Calculated properties

| Compound | Symmetry | Case | Theory | Remark | Result |
|---|---|---|---|---|---|
| alpha-quartz SiO2 | - | germanium-on-silicon substitution adjacent to a carbon-on-oxygen substitution, charge 0, spin 1, about C1 symmetry, nucleus: O with 1 Si at 1.60 Å and 1 Ge at 1.74 Å, 2.93 Å from the atom with the most spin | r2SCAN on HSE06 geometries | - | ¹⁷O quadrupole coupling constant -5.90 MHz; atomic spin population (Voronoi partitioning) 0.017 electrons |
| F on O's site in amorphous InGaZnO4 (cooled at 3 K/ps) | - | at an O site originally bonded to Zn at 1.97 Å, In at 2.10 Å, In at 2.27 Å, In at 2.45 Å, Fermi level at the conduction band minimum, against ½F2 and ½O2 | r²SCAN | a learned potential made the glass; not checked against measurements; one site in one model | formation energy in charge state +1 -1.55 eV |
| monoclinic HfO2 | P21/c | oxygen divacancy, charge +1, spin 1/2, on the O site with 4 Hf at a mean 2.20 Å and the O site with 3 Hf at a mean 2.08 Å, about C1 symmetry, nucleus: O with 3 Hf at 2.05 to 2.10 Å, 3.64 Å from the atom with the most spin | DD-PBE0 on HSE06 geometries | - | ¹⁷O isotropic hyperfine coupling constant -7.29 MHz; anisotropic ¹⁷O hyperfine coupling constant b (A∥ = a + 2b) -2.51 MHz; ¹⁷O quadrupole coupling constant 0.78 MHz; atomic spin population (Voronoi partitioning) 0.035 electrons |
| perovskite-type LaAlO3 | - | (001) film at +1% biaxial strain, space group Imma, pseudocubic axes a ≤ b, single domain at 0 K and fixed strain | PBEsol | not checked against measurements | ⟨εs⟩ 28.1; out-of-plane static dielectric constant 25.4; static κ along the a axis 29.5; εb(0) 29.5; static permittivity parallel to the c axis 25.4 |
| clean Ru(0001) surface | - | surface Ru atom (bonded to 9 Ru, and to C and O of the adsorbate; 0.1 Å above the adsorbate-free surface's top heavy atom) beside intact adsorbed acetone, adsorbed at a surface density of 0.99 × 10¹⁴ per cm² | r2SCAN on r2SCAN+rVV10 geometries | - | Bader effective charge of ruthenium in the ground state 0.15 e; Bader charge of Ru with the core hole (hole charge included) -0.16 e |
| H-covered Si(001)-2×1 with unrebonded SB steps | - | reaction Si3H8(g) + H* → Si2H5* + SiH4(g) (exchange with a surface group; the molecule's Si atom gives one of its own H atoms to the leaving group, and takes the surface's) at a surface Si atom at a step's edge, surface cell area 4.73 nm² | transition-state theory on ωB97M-V//r2SCAN+rVV10 | not checked against measurements | log10(k/s⁻¹) from the adsorbed state at 800 °C 4.8; log10(k/s⁻¹) from the adsorbed state at 1000 °C 5.9 |
| 4H-SiC | - | interstitial oxygen atom adjacent to a beryllium-on-silicon substitution, polytype 4H, total charge Q = -2, local symmetry Cs | HSE06 at r2SCAN's lattice | - | O–C bond length at the defect 1.410 angstrom; Be–O bond length at the defect 1.531 angstrom |